| Formula | Symmetry | System | Theory | Result |
|---|---|---|---|---|
| TlSbO4 | P2/c | - | DFT-r2SCAN | net magnetic moment 0.00 μB/atom |
| Li4Pr2BeSiO8 | P-42m | - | DFT-r2SCAN | density 4.72 g/cm³; energy above competing phases 65 meV/atom |
| HgZnGa₃As₃Se₂ | Pmn2₁ | - | r2SCAN+rVV10 | density 6.04 g/cm³; energy above competing phases 18 meV/atom; cohesive energy 3.09 eV/atom |
| La₂SnO | Cmcm | (1 3 0) face | DFT-r2SCAN | work function 3.39 eV |
| Na3Mg2NbO6 | C2/m | neutral Nb vacancy | DFT-PBEsol | change of the net moment by a vacancy 1 μB |
| SrCa₂Ni₃Ir₃ | P2 | (0 0 1) face, non-spin-polarized | DFT-r2SCAN | surface energy 1.07 J/m2 |
| OsAl₂ | P6₂22 | - | DFT-r2SCAN | net magnetic moment 0.00 μB/atom |
| Sr₂GeO₄ (strontium orthogermanate) | Fd3̄m | - | DFT-HSE06 | calculated band gap 3.06 eV |